Calculated properties

r²SCAN+rVV10 predicts that a PbSe (111) [Fm-3m]/Li3P (10-10) [P63/mmc] junction has a W_sep of 0.70 J/m^2, a shortest nearest-neighbor distance across the interface of 2.59 Å and a dipole-induced potential shift at the interface of 1.23 eV.

r²SCAN+rVV10 predicts that Ti (0001) on an YOF (0001) substrate (remark: this method failed a lab check: a work of adhesion's change between two substrates) has a W_sep of 1.03 J/m^2, a work of adhesion (lesser of the work of separation and twice the metal surface energy) of 1.03 J/m^2 and a contact angle (CA) of 125 degrees.

r²SCAN+rVV10 predicts that a TmIn3 (100) [Pm-3m]/ScB2 (10-11) [P6/mmm] junction has a W_sep of 2.32 J/m^2, a shortest nearest-neighbor distance across the interface of 2.53 Å and a contact potential difference of -0.17 eV.

r²SCAN gives the interface between Sr3Ca and a-Al2O3 (remark: a learned potential made the glass) a vacuum WF of the gate electrode with the dielectric removed of 2.585 eV.